Simulation summary

Crystal	System	Theory	Remark	Lowest unoccupied level of the slab (after the step, with any gaseous product gone, relative to vacuum) [eV]
(10-10) face of beta-Si3N4 carrying 4.5 NH2 and 4.5 NH groups per square nanometer	etch step (*N)2SiF2 + HF(g) + HF(g) → (*N)SiF3 + *NH + HF(g) (HF breaking the Si-N back bond, with a second HF as the proton's relay; once the site has reacted with 1 HF), computational cell spanning 1.32 nm² in the surface plane	HSE06-D3(BJ)//r2SCAN+rVV10	-	-1.01
(101) face of α-cristobalite (SiO2) bearing 4.9 single silanols (≡Si–OH) per square nanometre	reaction Si-O-H* + ZrCl4 → Si-O-ZrCl3* + HCl (next cycle's ligand exchange; following O-H* + SiCl4 → O-SiCl3* + HCl and then O-SiCl3* + H2O → O-SiCl2(OH)* + HCl and then O-SiCl2(OH)* + H2O → O-SiCl(OH)2* + HCl and then O-SiCl(OH)2* + H2O → O-Si(OH)3* + HCl; the grafted Si is bonded to one O of the surface), calculated in a cell of 1.63 square nanometers	HSE06-D3(BJ)//r2SCAN+rVV10	-	-2.86
diamond(100)-(2×1) with 1 H per dimer carbon (2 per dimer)	etch step (*C)2(*CH)CH + CF3(g) → (*C)2(*CH)C• + CHF3(g) (CF3• taking H), computational cell spanning 1.01 nm² in the surface plane	r2SCAN+rVV10	its k-points omit Γ, so the gap may be too wide	-1.73
H/Si(100)-(2×1) with H-Si-Si-H dimers	etch step (*Si)2(*SiH)Si• + SF6(g) → (*Si)2(*SiH)SiF + SF5(g) (the dangling bond taking F from SF6), computational cell spanning 1.18 nm² in the surface plane	HSE06-D3(BJ)//r2SCAN+rVV10	its k-points omit Γ, so the gap may be too wide	-3.61